[r²SCAN] Al3B3P4As2 (P3m1): bulk modulus K = 104 GPa
[HSE06] NiRe2O8 (No. 147), two-up, one-down spin sequence: largest atomic spin magnetic moment = 1.746 μB, energy relative to the FM-initialized state = 0.005 meV per Ni atom
[SevenNet-l3i5 (machine-learned potential)] Cu3CoPtNi (No. 99): bulk modulus K = 160 GPa
[MEAM (force field)] Fe2CoNi5 (No. 47), +1.2% [001] uniaxial strain: strain energy = 0.945 meV atom⁻¹, uniaxial normal stress (compression negative) = 2.259 GPa
[PBEsol] Gd3FeIn (No. 221): DOS near E_F (about ±0.2 eV) = 0.857 states/eV per atom, spin polarisation in the vicinity of the Fermi level = 5.09 %, largest atomic spin magnetic moment = 6.801 μB
[r²SCAN] CuZrF6 (No. 14) (remark: doubtful: it includes the strain energy of another functional's geometry): ΔH_f = -3.0 eV per atom
[PBEsol+SOC] CsMnC3N3 (No. 225): DOS near E_F (about ±0.4 eV) = 0.233 states/eV per atom, largest atomic spin magnetic moment = 1.442 μB, largest single-atom μ_orb (magnitude) = 0.037 μB
[LDA] LiTiRhGe (No. 216): bulk modulus K = 168 GPa
[r2SCAN+rVV10] LiC12, isolated sheet (remark: doubtful: it includes the strain energy of another functional's geometry): ΔH_f = -0.1 eV per atom
[vdW-DF-C09] Hf4MgC2As (No. 187), +1.6% [0001] uniaxial strain: DOS near E_F (about ±0.2 eV) = 0.599 states/eV per atom
[MS-PBEl] CdAg4As2 (No. 166) (remark: doubtful: it includes the strain energy of another functional's geometry): ΔH_f = 0.1 eV per atom
[MACE-MPA-0+D3(BJ) (machine-learned potential)] Sc3CuSiS7 (P63): cell volume per atom = 18 Å³/atom